Compound	Space group	Theory	Remark	Magnetic moment [μB/atom]
tetragonal LiTe	P42/mcm	DFT-r2SCAN	-	0.0
Tl5Br13	F23	r²SCAN+rVV10	-	0.0
orthorhombic LiCaCo2B2	Cmmm	DFT-r2SCAN	-	0.2
BaCdS2	Pnma	DFT-PBE	-	0.0
K3FeF6	I4/m	r²SCAN+U	the magnetic order is undecided	0.5
hexagonal perovskite rubidium cobalt trichloride	-	r²SCAN+U	-	0.0
Tl4Hg3O4	P2/m	DFT-r2SCAN	-	0.0
tetragonal lithium tellurate	P4122	DFT-r2SCAN	-	0.0
tetragonal TmWIr8	P4/m	DFT-r2SCAN	4f moments left out	0.0
rhombohedral MnPtO3	R-3	r²SCAN+rVV10	-	0.0
orthorhombic CuInGeS4	Imma	r²SCAN+rVV10	-	0.0
Ac4P2H2TeS	R3m	optB86b-vdW	-	0.0